DFT results

Crystal; Symmetry; Case; Functional; Remark; Result
CrGeOS; R3m; -; r²SCAN+SOC; -; Cr orbital magnetic moment (spin quantization axis along [1 0.50 −0.01]) -0.023 Bohr magnetons
Mn2 Ni9 Sc1; P4/mmm; -; r²SCAN+SOC; -; "m_orb(Mn) for M ∥ c 0.013 Bohr magnetons; orbital moment per Mn atom (M ∥ a) 0.012 Bohr magnetons"
ZrCo3Al2; P4/mmm; -; r²SCAN+SOC; -; "MAE/V 0.30 MJ/m³; magnetocrystalline energy 0.050 meV per magnetic atom"
Sr2IrCu3Sn4; P-4m2; -; r²SCAN; -; "size of the Ir NMR quadrupolar coupling CQ 61.8 MHz; highest ν_NQR(Ir) 30.9 MHz"
Bi1 Cr4 O14 Rb1; P2_1/c; point defect Cr_i; r²SCAN with HSE06 band edges; further charges may be stable; "ZPL (e⁻ capture at q = +4) 1.84 eV; Franck–Condon relaxation energy on electron trapping by the +4 charge state 0.57 eV; mean phonon energy of the q → q − 1 electron-capture transition with q = +4 65 meV; lower bound on the Huang–Rhys factor S for electron capture in charge state +4 8.8; classical barrier for electron capture by multiphonon emission at a center of charge +4 0.70 eV; vertical emission energy for radiative electron capture by the +4 state 1.27 eV"
Ba2ZnN2 (001)/BiInO3 (110) junction; -; -; r²SCAN+rVV10 with HSE06 band edges; this method missed its lab check; Ec(film) - Ec(substrate) -0.98 eV
α-Co2Si; -; -; r²SCAN; -; real part of the dielectric constant at a wavelength of 633 nm -1.1
Mn2 Nb1 O8 Pa1; P1; -; r²SCAN+U; -; magnitude of the Mn spin magnetic moment with spin-orbit coupling 3.27 Bohr magnetons
Am1 O3 Rb2; C2/m; -; HSE; -; computed band gap Eg 2.17 eV
Nb2Fe3Zn; P63/mmc; -; r²SCAN+SOC; -; "MAE/V 1.08 MJ/m³; magnetocrystalline energy 0.18 meV per magnetic atom"
BaIn2O4; P21/m; Cl on O's site, site 2e at 0.04 0.25 0.69, in the growth that favours it most; r²SCAN with HSE06 band edges; further charges may be stable; formation energy with the Fermi level at midgap 0.83 eV
Cr1 In1 Ni6; P4/mmm; -; r²SCAN+SOC; -; "MAE/V -0.30 MJ/m³; magnetocrystalline energy -0.18 meV per magnetic atom"
Cd4 Mg1 Te5; I-4m2; -; r²SCAN+rVV10; -; "average phonon frequency ⟨ω⟩ 113 cm⁻¹; θD (from mean phonon frequency) 216 K; width of the largest phonon bandgap 65 cm⁻¹; zero-point vibrational energy 21.0 meV atom⁻¹; specific heat cv at 298 K 0.217 J/g·K"
Ge4 Ir1 Pt3; Pm; -; r²SCAN; -; "Vzz at the Ir nucleus -6.09 ×10²¹ V/m²; electric field gradient asymmetry η at the iridium nucleus 0.86; size of the Ir NMR quadrupolar coupling CQ 120 MHz; highest ν_NQR(Ir) 67.0 MHz"
Ag1 Co2 Zn9; P4/mmm; -; r²SCAN+SOC; -; "MAE/V 0.26 MJ/m³; magnetocrystalline energy 0.13 meV per magnetic atom"
Fe2Ni8Ge; C2/m; -; r²SCAN+SOC; -; "Fe orbital magnetic moment (spin quantization axis along b) 0.053 Bohr magnetons; Fe orbital magnetic moment (spin quantization axis along [−0.43 0 1]) 0.054 Bohr magnetons"
Bi2 Ca1 Se4; R-3m; -; r²SCAN+SOC; The undoped crystal's own electrons and holes change the coefficient by 10 μV/K or more up to 10¹⁸ per cm³ at 600 K and up to 10¹⁹ at 900 K, and the second set's often at heavier doping and lower temperature too. Those values, of which some even have their sign reversed, hang on the gap, and on giving electrons and holes the same relaxation time. r2SCAN usually makes a gap too narrow. HSE06 gives these bands a gap of 0.58 eV; c-axis Seebeck coefficient αc (undoped, T = 900 K) -59 μV/K
Al4 Ca1 Pt1; Pmma; -; r²SCAN; -; "Vzz at the Pt nucleus -11.2 ×10²¹ V/m²; electric field gradient asymmetry η at the platinum nucleus 0.25"
F16 Mn7; R-3; -; r²SCAN+U shifted to the HSE06 gap; -; coefficient of direct absorption for 589 nm light 58 per μm
Au8 Cu4 La1; I4/mmm; -; r²SCAN; -; "Vzz at the La nucleus -0.34 ×10²¹ V/m²; size of the La NMR quadrupolar coupling CQ 1.68 MHz; highest ν_NQR(La) 0.361 MHz"
N4 Pa1 Sr4; C2/m; -; r²SCAN+rVV10; -; total magnetic moment per atom 0.00 μB per atom
Ir1 Ni5; C2/m; -; r²SCAN+SOC; -; "Ir orbital magnetic moment (spin quantization axis along b) 0.157 Bohr magnetons; Ir orbital magnetic moment (spin quantization axis along [1 0 0.09]) 0.167 Bohr magnetons"
K2ZrGe2O7; C2/c; Nb on Zr's site; r²SCAN with HSE06 band edges; -; "(0/+1) donor level above the valence band 4.33 eV; (0/+1) donor level below the conduction band 1.61 eV; (-1/0) acceptor level above the valence band 5.03 eV; (-1/0) acceptor level below the conduction band 0.91 eV; (-3/-1) transition level above the valence band 5.04 eV; (-3/-1) transition level below the conduction band 0.90 eV"
wurtzite AlN; P63mc; -; r²SCAN; signs depend on the cell's orientation; "bare electronic contribution to r13 0.03 pm/V; bare electronic contribution to r51 0.03 pm/V"